Computed values

hybrid DFT (HSE06) run on GaAs, tin–hydrogen defect pair (Sn_Ga–Hᵢ), charge +1, spin 1/2, about C3v symmetry, nucleus: As with 3 Ga at 2.47 Å and 1 Sn at 2.60 Å, 2.6 Å from the atom with the most spin, mean of 3 alike (remark: this charge is never the stable one; the isotropic part lacks core polarization; in a test radical the isotropic part was over 25% off the all-electron value) finished: smallest-magnitude principal value of the ⁷⁵As hyperfine tensor = -1.11 MHz, ⁷⁵As hyperfine principal component A_2 (ordered by magnitude) = 3.56 MHz, principal HFCC A(⁷⁵As), greatest in magnitude = 82.7 MHz